Calculated properties

monoclinic ordered Sn0.75Ge0.25Se2 in P2/m ([100] axis strained uniaxially by +1%) was studied in PBE+D3(BJ), where its a-axis length equals 6.622 angstrom, its lattice constant b equals 3.783 angstrom, its lattice parameter c equals 11.89 angstrom, its ρ_calc equals 5.914 g/cm^3, its mean nearest-neighbour (NN) spacing equals 2.678 angstrom and its smallest first-neighbour distance of germanium equals 2.614 angstrom.

Within HSE06@PBE, an ultrathin sheet of ZrCl2 is found to have a calculated lowest direct bandgap of 1.163 eV.

hexagonal WMo2N3 in P-6m2 was studied in r²SCAN, where its a-axis length equals 2.849 angstrom, its lattice parameter c equals 17.15 angstrom, its ρ_calc equals 11.51 g/cm^3 and its mean nearest-neighbour (NN) spacing equals 2.169 angstrom.

Within LDA, monoclinic ordered Zr0.5Ti0.5O2 in Cm (under uniaxial strain of +1.6% in the [010] direction, other dimensions fixed) (remark: doubtful) is found to have a directional harmonic mean hole mass ⟨1/m_h*⟩⁻¹ of 5.774 m₀.